N2O* decomposition to NO* + N* over Rh(111) in the presence of coadsorbed ethylcyclopentadienyl (EtCp) at 1.9 nm⁻², supercell area of 1.57 nm² by RPBE//rev-vdW-DF2 (remark: the reactant is unbound in this method, so this means little) -> intrinsic activation energy of the surface step, from the adsorbed reactant 0.18 eV
reaction Ir(cyclo[CCH2CH2CHCHCH2CH2CH])(Cp)* → Ir(Cp)* + cyclo[CCH2CH2CHCHCH2CH2CH]* on Ir(211) by r2SCAN+rVV10//rev-vdW-DF2 (remark: the same calculation in rev-vdW-DF2 missed its lab check; the barrier may be far too high, as the path may not begin at the reactant's lowest pose) -> intrinsic activation energy of the surface step, from the adsorbed reactant 0.86 eV
cyclo[CH2CH2CH2CH2CH2CH2CH2CH]* → cyclo[CH2CH2CH2CH2CH2CH2CHCH]* + H* step on η2-CuAl(001) (Al/Cu termination, axes b < c < a) by rev-vdW-DF2 (remark: this method missed its lab check) -> intrinsic activation energy of the surface step, from the adsorbed reactant 1.04 eV
the reaction Ru(CH2C(CH)CH2)(CO)3* → Ru(CO)3* + CH2C(CH)CH2* on Ru(0001) precovered with 12.6 O per nm², 1.59 nm² cell by r2SCAN+rVV10//rev-vdW-DF2 (remark: the same calculation in rev-vdW-DF2 missed its lab check on clean surfaces' barriers; the barrier may be too high, as the path starts above the reactants' lowest state) -> intrinsic activation energy of the surface step, from the adsorbed reactant 1.22 eV, activation energy of the reverse reaction from the separately adsorbed products 2.21 eV
CH2CHCH2* → CH2CHCH* + H* on θ-CuAl2(101) (Al/Cu-terminated) by RPBE//rev-vdW-DF2 (remark: the surface itself rearranges) -> intrinsic activation energy of the surface step, from the adsorbed reactant 1.34 eV
the reaction MoCp(CO)2(NO)* → MoCp(CO)2* + NO* on Mo(110) precovered with 4.6 NH per nm², 1.75 nm² cell by RPBE//rev-vdW-DF2 (remark: an adsorbed state may be short-lived; the saddle has no imaginary mode on a rigid slab; a lower path, on which other bonds change too, may exist) -> intrinsic activation energy of the surface step, from the adsorbed reactant 0.84 eV
SiHCl3* dissociating to SiCl3* + H* on Ni/Si-terminated NiSi(111) at 1.9 Me-amd/nm², 1.54 nm² cell, Me-amd: N,N'-dimethylacetamidinate by rev-vdW-DF2 (remark: this method missed its lab check on clean surfaces' barriers; the layer rearranges into a higher form than its reference, and a lower one may exist; the search may have missed a lower arrangement of the layer) -> intrinsic activation energy of the surface step, from the adsorbed reactant 0.53 eV
reaction Ru(Me-amd)2(CO)2* → Ru(CH3NC(CH3)NCH2)(Me-amd)(CO)2* + H* on Al-terminated RuAl(100) precovered with 1.9 CH3CH(CH2)CH3 per nm², 1.61 nm² cell, Me-amd: N,N'-dimethylacetamidinate by RPBE//rev-vdW-DF2 (remark: the reactant is unbound in this method, so this means little) -> intrinsic activation energy of the surface step, from the adsorbed reactant 1.25 eV
the reaction CH3CHCHC* → CH2CHCHC* + H* on Si-terminated hexagonal MoSi2(10-11) by RPBE//rev-vdW-DF2 -> intrinsic activation energy of the surface step, from the adsorbed reactant 1.30 eV
surface reaction CH3C_ads → CH2C_ads + H_ads on CoSi2(110), Co/Si termination by r2SCAN+rVV10//rev-vdW-DF2 (remark: the same calculation in rev-vdW-DF2 missed its lab check) -> intrinsic activation energy of the surface step, from the adsorbed reactant 0.99 eV
splitting of H2* into 2 H* on NiAl(110) terminated by both Al and Ni, with I precoverage of 7.5 per nm², supercell area of 0.94 nm² by RPBE//rev-vdW-DF2 (remark: getting through the layer probably has a higher barrier) -> intrinsic activation energy of the surface step, from the adsorbed reactant 0.78 eV, activation energy of the reverse reaction from the separately adsorbed products 0.41 eV, transition-state energy referenced to the vapor-phase reactant 0.79 eV, transition-state destabilization relative to the clean surface, both energies referenced to the gas (positive = less stable) 0.40 eV